- UO₂(NO₃)₂·6H₂O (space group No. 36): r²SCAN+rVV10 V/N 9.5 Å^3/atom
- NpS₈Tl₃Y₃ (space group No. 166): r²SCAN+rVV10 V/N 27.4 Å^3/atom
- ScSr₃Te₈Y₃ (space group No. 166): r²SCAN+rVV10 V/N 33.7 Å^3/atom
- Br₄CeTl (space group No. 15): r²SCAN+U V/N 38.2 Å^3/atom
- Ba2AgIn4Ga3 (space group P-4m2): DFT (r2SCAN) V/N 26.4 Å^3/atom
- Ir₅V₃ (space group No. 65): DFT (r2SCAN) V/N 13.8 Å^3/atom
- Br₉Cu₂PdRb₃ (space group No. 164): r²SCAN+rVV10 V/N 27.0 Å^3/atom
- La₃Ni₂RhSn₃ (space group No. 189): DFT (r2SCAN) V/N 22.5 Å^3/atom
- Sr2NpHfS6 (space group P21/c): DFT (r2SCAN) V/N 24.9 Å^3/atom
- Bi₈S₁₃Tl₂ (space group No. 12): r²SCAN+rVV10 V/N 26.7 Å^3/atom
- F₅Mn₆O₇ (space group No. 8): r²SCAN+U V/N 11.0 Å^3/atom
- GaLaN (space group No. 166): DFT (r2SCAN) V/N 19.3 Å^3/atom
- InOTiZr₂ (space group No. 123): DFT (r2SCAN) V/N 17.1 Å^3/atom
- CaCd₂Pt (space group No. 62): DFT (r2SCAN) V/N 22.4 Å^3/atom
- ScPdPt6 (space group P4/mmm): DFT (r2SCAN) V/N 15.5 Å^3/atom
- HfPtSr (space group No. 129): DFT (r2SCAN) V/N 27.1 Å^3/atom